Task: estimate the revTPSS result for ordered AlP0.5As0.5 (R-3m) (+2.4% (0001) biaxial strain, out-of-plane dimension fixed).
Answer: density of states within about 0.2 eV of the Fermi level 0.339 states/eV per atom, energy relative to the unstrained cell 12.81 meV/atom and mean in-plane stress, positive in tension 4.818 GPa